We ran DFT (r2SCAN) on the (01-12) surface of Ba7CaIr2O12 (space group R32) (ending in 2 Ba (out of Ba3Ca) over O, from the bulk band edges) (remark: The ionisation energy lies outside the usual range, so it may be wrong) and found that its CBM depth below vacuum is 1.13 eV.

We ran r²SCAN+U on rhombohedral CoZrF6 (space group R-3) and found that its enthalpy of formation is -3.40 eV/atom.

When MoP₂O₈ (space group P3̄m1, trigonal) is calculated with r²SCAN+rVV10, the formation energy relative to the convex hull is 85 meV atom⁻¹, the cohesive energy (E_coh) is 5.39 eV/atom and the mass density is 3.68 g cm⁻³.

When a randomly mixed alloy of (GaₓRh₁₋ₓ)₂O₃ (x = 0.25) (space group R3̄c, rhombohedral) is calculated with DFT (r2SCAN), the mixing energy per atom (ΔE_mix) is 16.5 meV atom⁻¹, the Ω (regular solution model) is 0.219 eV per shared site, the mass density is 7.60 g cm⁻³ and the volume expansion relative to Vegard's rule is 0.3 %.